Simulation summary

formula & space group & theory & result \\
\hline
Ca-Ni-Au compound Ca$_{4}$NiAu$_{7}$ & P1 & r²SCAN & volume per atom 21.6 Å³/atom \\
cesium copper selenide (Cs$_{2}$Cu$_{3}$Se$_{4}$) & Fmmm & r²SCAN & total magnetic moment per atom 0.00 μB/atom \\